Computed values

Formula, Space group, System, Functional, Remark, Result, measured
nitrogen, C2/m, at 0.5 GPa, HSE06+D3, -, lattice constant a 5.760 Å; lattice constant b 4.839 Å; lattice constant c 3.548 Å; density 1.193 g/cm³; mean distance to the nearest neighbour 1.102 Å; shortest distance from N to its first shell of neighbours 1.102 Å, "N2 (solid, Pa-3) at ambient pressure: density 1.026 g/cm³ (solid, low temperature)"
Fe6CN2, P-31m, -, GGA-PBEsol, -, lattice constant a 4.684 Å; lattice constant c 4.289 Å; density 7.642 g/cm³; mean distance to the nearest neighbour 1.891 Å; shortest distance from N to its first shell of neighbours 1.890 Å; longest distance from N to its first shell of neighbours 1.890 Å, -
MgSn2As2, Cmc21, -1% uniaxial strain along [100], GGA-PBEsol, -, lattice constant a 4.372 Å; lattice constant b 16.29 Å; lattice constant c 6.707 Å; density 5.721 g/cm³; mean distance to the nearest neighbour 2.775 Å; shortest distance from As to its first shell of neighbours 2.690 Å, -
Ga5Sb2AsSe3, Pmm2, -, r²SCAN, -, lattice constant a 4.092 Å; lattice constant b 12.29 Å; lattice constant c 5.878 Å; density 5.077 g/cm³; mean distance to the nearest neighbour 2.451 Å, -
MgLi2SiSe4, I-42m, -, HSE06, -, lattice constant a 5.674 Å; lattice constant c 11.61 Å; density 3.397 g/cm³; mean distance to the nearest neighbour 2.380 Å, -
Cd7HgSe7Te, P3m1, -, r²SCAN, -, lattice constant a 4.385 Å; lattice constant c 28.62 Å; density 5.812 g/cm³; mean distance to the nearest neighbour 2.673 Å, -
Pd12AuSn3, P4/mmm, -, r²SCAN, -, lattice constant a 4.006 Å; lattice constant c 15.92 Å; density 11.89 g/cm³; mean distance to the nearest neighbour 2.804 Å, -
silica, Fd-3m, -, r²SCAN, -, lattice constant a 7.403 Å; density 1.968 g/cm³; mean distance to the nearest neighbour 1.603 Å, "a = 7.12 Å (β-cristobalite, pseudocubic), density 2.2 g/cm³ (β-cristobalite, high-temperature form)"
Co2Cu3NiAl6, Pm, +1.5% uniaxial strain along [001], r²SCAN, -, lattice constant a 6.524 Å; lattice constant b 2.829 Å; lattice constant c 8.354 Å; density 6.004 g/cm³; mean distance to the nearest neighbour 2.473 Å; shortest distance from Co to its first shell of neighbours 2.428 Å, -
CrRhPd6, P4/mmm, -, r²SCAN, doubtful, lattice constant a 5.467 Å; lattice constant c 3.935 Å; density 11.20 g/cm³; mean distance to the nearest neighbour 2.730 Å; shortest distance from Pd to its first shell of neighbours 2.727 Å; longest distance from Pd to its first shell of neighbours 2.762 Å, -
Ru3Pd3Al5Sn, Cmm2, +1% biaxial strain in the (001) plane, r²SCAN, -, lattice constant a 4.403 Å; lattice constant b 13.22 Å; lattice constant c 5.951 Å; density 8.402 g/cm³; mean distance to the nearest neighbour 2.598 Å; shortest distance from Al to its first shell of neighbours 2.558 Å, -
TiMoTaC3, P3m1, at 4 GPa, r²SCAN, -, lattice constant a 3.092 Å; lattice constant c 7.561 Å; density 9.569 g/cm³; mean distance to the nearest neighbour 2.178 Å; shortest distance from Ti to its first shell of neighbours 2.154 Å; longest distance from Ti to its first shell of neighbours 2.192 Å, -